Q: What does SevenNet-l3i5 (machine-learned potential) give for Rb2LaReN4 in I-4 (remark: doubtful: it relaxed to a cell whose proportions differ from the given one's by over 8%)?
A: The formation enthalpy is -0.63 eV/atom.

Q: What does r²SCAN give for In2Al5P3Sb4 in R3m?
A: The average volume per atom is 27.0 Å³ per atom.

Q: What does PET-OMat-S (machine-learned potential) give for Sr2BiI in P4/mmm?
A: The average volume per atom is 40.2 Å³ per atom.

Q: What does GGA-PBEsol give for Mg2ZrTiN4 in P2/m?
A: The average volume per atom is 10.5 Å³ per atom.

Q: What does HSE06+D3(BJ) give for C4H9Cl2F3O3PSeSb in P2_1/c (lattice parameters set to C4H9Cl2F3O3PSSb values)?
A: The calculated minimum direct band gap is 4.596 eV and the hole effective mass mh* harmonically averaged over directions is 2.914 m_e.

Q: What does GGA-PBEsol give for Fe2CoB2 in Immm (at 15 gigapascals)?
A: The calculated band gap is 0.00 eV.

Task: estimate the HSEsol result for Y2ZrP3 in P-3m1.
Answer: electronic density of states near the Fermi level (within about 0.2 eV) 0.222 states/eV per atom

Q: What does r2SCAN+SOC give for BaSrPt2Ge6 in Amm2?
A: The formation enthalpy is -0.66 eV/atom.